Computed values

With vdW-DF3-opt1, we obtain for Ca2Ag [I4/mcm, No. 140] a lowest q = 0 optical phonon frequency ν_opt (minus sign if imaginary) of 14.60 cm^-1.